First-principles data

## Ba2CdN2 (space group I4/mmm, #139), ε_[110] = +1%, uniaxial
MACE-MPA-0 (machine-learned potential) results
volume: 24.7 Å³/atom

## Ru3AlCo3 (space group R3m, #160), uniaxial ε_[0001] = -3.6%, ε⊥ = 0
DFT-PBEsol results
remark: not the ground state
density of states within about 0.2 eV of the Fermi level: 1.187 states/eV per atom
spin polarisation near the Fermi level: -15.80 %
largest spin moment on one atom: 1.473 μB
energy relative to the unstrained cell: 26.43 meV/atom
uniaxial stress, positive in tension: -20.00 GPa

## Cd2SSe, two-dimensional structure
HSE06@PBE results
remark: doubtful
ionization potential: 5.21 eV

## V7Cr (space group I4/mmm, #139)
DFT-PBEsol results
density of states within about 0.2 eV of the Fermi level: 1.557 states/eV per atom

## C12O12Ru4S4 (space group I-43m), at 4.5 GPa
DFT (LDA) results
hole mass (harmonic mean over directions): 3.571 m_e

## Ba6MgHg (space group I4/mmm, #139)
vdW-DF-cx results
remark: doubtful: it includes the strain energy of another functional's geometry
formation energy: -0.13 eV/atom

## VW3Se7Te (space group P3m1, #156)
rVV10 results
bulk modulus: 48 GPa

## FeB (space group Cmcm, #63), ε_[010] = +1.5%, uniaxial
PBEsol+DMFT results
largest lasting moment of a d shell in the paramagnet: 0.835 μB
largest instantaneous moment of a d shell: 1.854 μB
mass enhancement of the quasiparticles: 2.429